With r2SCAN+rVV10, we obtain for Lu3Ir (Pnma, no. 62) a modulus of elasticity in shear of 31 GPa and a Young's modulus of 83 GPa. Calculations on MgGa2Te4 (I-4) with r2SCAN+rVV10 yield a modulus of elasticity in shear of 17 GPa and a Young's modulus of 44 GPa. Calculations on MgHg2S3 (Imm2, no. 44) with r2SCAN+rVV10 yield a modulus of elasticity in shear of 15 GPa and a Young's modulus of 42 GPa. With r2SCAN, we obtain for Zr10Sn7 (P-31m, no. 162) a modulus of elasticity in shear of 59 GPa and a Young's modulus of 149 GPa. Calculations on Sr2NiGa (R3m, no. 160) with r2SCAN yield a modulus of elasticity in shear of 6 GPa and a Young's modulus of 17 GPa. With r2SCAN+rVV10, we obtain for Hf2Ti3Ge4 (Pnma, no. 62) a modulus of elasticity in shear of 98 GPa and a Young's modulus of 242 GPa. Calculations on Ta11WSi24 (C2) with PBEsol yield a modulus of elasticity in shear of 151 GPa and a Young's modulus of 363 GPa. Calculations on Cu3Au2 (P4/m, no. 83) with r2SCAN yield a modulus of elasticity in shear of 35 GPa and a Young's modulus of 97 GPa. With r2SCAN, we obtain for PrPdSn (Pnma, no. 62) a modulus of elasticity in shear of 36 GPa and a Young's modulus of 96 GPa. With r2SCAN, we obtain for MnFe4SiB2 (C2/m, no. 12) a modulus of elasticity in shear of 127 GPa and a Young's modulus of 314 GPa. Calculations on D022 VPt3 (I4/mmm, no. 139) with r2SCAN yield a modulus of elasticity in shear of 119 GPa and a Young's modulus of 309 GPa. With r2SCAN+D4, we obtain for TiTaSe (P4/nmm, no. 129) a modulus of elasticity in shear of 45 GPa and a Young's modulus of 109 GPa.